With dielectric-dependent r2SCAN hybrid on r2SCAN geometries, we obtain for Pt on Si's site at the Frank partial of vacancy type in Si (Fd-3m) (Burgers vector 1/3⟨111⟩, line along ⟨110⟩, fault plane (111), core structure: 5/7 ring, with every atom fourfold, one defect per 15.4 Å of line) (remark: the same calculation in r2SCAN missed its lab check) a segregation energy to the dislocation for charge state 0, sign chosen so that positive means attraction of 1.63 eV.

Calculations on the intermediate in the aqueous cleavage of the Si-O bond of Si(OH)3-OAs(OH)2 (a cluster model of arsenic-doped oxide) by OH⁻ with N(CH3)4⁺ (3 further explicit waters, etchant at 1 mol/L, its parts already together, associative path; at this point: adduct) with B3LYP-D4/C-PCM yield a Si–O distance to the leaving group of 1.837 Å.

With harmonic transition-state theory on optB88-vdW//rev-vdW-DF2, we obtain for the reaction Ti(CH3CH(CH2)O)* → Ti* + CH3CH(CH2)O* on Si/Ti-terminated C54-TiSi2(131) (axes a < b < c) (remark: the same calculation in rev-vdW-DF2 missed its lab check on barriers) a 200 °C forward rate constant, log10(k/s⁻¹) of 2.5, a 300 °C forward rate constant, log10(k/s⁻¹) of 4.2, a 400 °C forward rate constant, log10(k/s⁻¹) of 5.4 and a log10 of the backward rate constant in site⁻¹ s⁻¹ at 300 °C and unit coverages of 9.5.

Calculations on vacancy-mediated migration of Pt in Mo<sub>3</sub>Al (Pm-3n) (on Mo's site, paired with a vacancy of Mo) with RPBE on r2SCAN geometries (remark: the same calculation in r2SCAN missed its lab check; an upper bound) yield an activation energy of diffusion at a fixed vacancy concentration of 2.27 eV.

Calculations on Mg-doped AlAs (F-43m, 3.4×10²⁰ cm⁻³, 1.56% of Al sites substituted) (periodic array of neutral dopants, at the undoped r2SCAN lattice, no spin-orbit coupling) with LAK on r2SCAN geometries (remark: not checked against measurements) yield a doping-induced shift of the lowest sublevel of the split valence band edge of -0.263 eV, a spectral weight carried by the lowest component of the split valence band maximum of 10 %, a doping shift ΔE<sub>v</sub> of the second-lowest-energy component of the split VB edge of 0.060 eV and a share of the valence-band-edge spectral weight in the second-lowest split level of 89 %.

Calculations on a loss peak (mostly the bend of OH bonded to La and Si) in the infrared difference spectrum (after less before, reacting groups only, field normal to the surface, 20 cm-1 line width) of the step La-O-H* + Hf(NMe2)4 → La-O-Hf(NMe2)3* + HNMe2 (earlier: LaCp3 binds at O-H and loses Cp as CpH, then H2O replaces the grafted group's Cp with OH, releasing CpH (twice)) on α-cristobalite SiO2(101) with 4.9 single silanols per nm² (1.6 nm² cell) with r2SCAN+rVV10 (remark: not checked against measurements; other bonds also changed, which the equation doesn't show; the product may have lower forms) yield a loss of infrared intensity per cell, expressed as that of a single line of equal height of 42 km/mol.

Calculations on an O atom (bonded to 1 In, 1 Ga and 1 Zn; 3.26 Å from the defect) at an O vacancy holding one H (charge -1; as H on metal; the missing O was bonded to 1 In, 2 Ga and 1 Zn; nearest metals Zn at 2.1 Å, In at 2.2 Å, Ga at 2.2 Å, Ga at 2.8 Å and Zn at 3.1 Å) in amorphous indium gallium zinc oxide with an atomic ratio of In:Ga:Zn = 1:4:1 with r²SCAN (remark: such values missed their lab check; a learned potential made the glass; it may ionize in a larger cell; metals trap two of the electrons, and in HSE06 such forms are almost never as stable as charge +1) yield a ¹⁷O quadrupole coupling C_Q (eQV_zz/h) of 4.25 MHz and an asymmetry parameter η of the electric field gradient tensor of 0.60.

Calculations on the reaction Si-CH3 + CH3OH → Si-OCH3 + CH4 of one molecule with one Si-CH3 bond in hydrogenated amorphous silicon carbide (SiC:H) with 42% H (modelled as Si40C44H60) (at one 1.85 Å bond picked for a low transition state, with the attacked Si bonded to 4 C, and the leaving C to 3 H and 1 Si at angles of 105°, 111° and 116° to the bond) with transition-state theory on r2SCAN+rVV10 (remark: not checked against measurements; the glass is a bond-switching model; no tunnelling or back reaction) yield a log10 of the pre-exponential factor in s⁻¹ at 900 °C, including the zero-point contribution of 13.4.

Calculations on the reaction Ru(cymene)(tmm)* → Ru(tmm)* + cymene* on Ru(0001) precovered with 7.5 O per nm² (1.59 nm² cell, cymene: p-cymene, tmm: trimethylenemethane) with harmonic transition-state theory on r2SCAN+rVV10//rev-vdW-DF2 (remark: the same calculation in rev-vdW-DF2 missed its lab check on clean surfaces' barriers; the path may rise further; only an estimate, as no saddle converged; may be too fast, as any rise to the separated fragments isn't counted) yield a 200 °C forward rate constant, log10(k/s⁻¹) of -3.8, a 300 °C forward rate constant, log10(k/s⁻¹) of -1.0 and a 400 °C forward rate constant, log10(k/s⁻¹) of 1.0.

With rev-vdW-DF2, we obtain for SiH2CH3 adsorbed on Si-terminated MnP-type RhSi(011) (axes b < a < c) precovered with 4.4 CH2CHCH2 per nm² (1.58 nm² cell) (remark: this method missed its lab check on clean surfaces) a formation energy (gas-phase references: CH<sub>4</sub>, SiH<sub>4</sub>, H<sub>2</sub>) of -0.11 eV and a change in adsorption energy relative to the clean surface (positive = weaker binding) of 0.91 eV.

With ωB97M-V/SMD//B3LYP-D4, we obtain for the second transition state in the aqueous cleavage of the Si-O bond of Si(CH3)2(OH)-OSi(OH)3 (a cluster model of a low-k organosilicate) by HF with H3PO4 (3 further explicit waters, etchant at 1 mol/L, its parts already together, associative path; at this point: H transfer) a Si-O Wiberg bond order (bond to the leaving group) of 0.47, a central Si atomic charge (IAO) of 1.69 e and an intrinsic atomic orbital (IAO) charge of the departing oxygen of -1.01 e.

With HSE, we obtain for an O vacancy with added F near the interface of SiO2 on Si(001) (model 3) (0.3 Å into the Si from interface 1) (remark: one site in one model) a net spin moment of the cell at charge +1 of 0.00 μB, a shortest interatomic distance from the F atom to a bonded neighbour, Si, charge state +1 of 1.792 Å and an IAO-based partial atomic charge on F at total charge +1 of -0.46 e.